normal spinel magnesium orthotitanate
functional: r2SCAN
E_f: -3.16 eV atom⁻¹
expt.: formation enthalpy -2164 kJ/mol (298 K)

cesium hexachlorotantalate (space group P6_3mc)
functional: HSEsol
E_f: -1.73 eV atom⁻¹
expt.: CsTaCl6 (phase not stated): formation enthalpy -1410 kJ/mol, or -1.8267 eV/atom (single crystal, 298 K)

AgPbCuMn2Te4 (space group Fmm2)
functional: r2SCAN
average volume per atom: 31.3 A^3/atom

NbVF6 (space group R-3)
functional: r²SCAN+rVV10
total magnetic moment per atom: 0.50 Bohr magnetons per atom